Computed values

At the HSE06 level, an interstitial Pt atom in La₂Si₂O₇ glass (⟨…⟩ over sites) (remark: this method failed its lab check; a learned potential made the glass; only 2 of 6 sites gave a value) shows an effective Hubbard U in charge state +3 of -1.02 eV. According to HSE06, Co on Si's site in amorphous Si2N2O (mean over sites) (remark: this method failed its lab check in oxides; a learned potential made the glass; only 1 of 6 sites gave a value) has an effective Hubbard U in charge state -1 of 1.36 eV.